| formula | space group | functional | remark | result | measured |
|---|---|---|---|---|---|
| ordered K0.5Na0.5Li3PbO4 | P1, no. 1 | PBE0 | doubtful | computed widest band gap in the vicinity of the Fermi level 3.591 eV | - |
| tin(IV) oxide | Pbca, no. 61 | PBE+D3 | - | computed widest band gap in the vicinity of the Fermi level 1.050 eV; computed gap between the highest occupied and lowest unoccupied levels 1.050 eV | SnO2 (P42/mnm): band gap 3.6 eV (n-type) |